First-principles data

| formula | symmetry | functional | remark | energy of mixing from PbCd4Te5 and PbCd4Se5 in the Imm2 structure [meV/atom] |
|---|---|---|---|---|
| PbCd₄Te₄Se | Imm2 | WC | doubtful: it includes the strain energy of another functional's geometry | -0.796 |
| PbCd₄Te₂Se₃ | Cm | DFT-LDA | doubtful: the cell and its end members may not have kept one structure | -7.44 |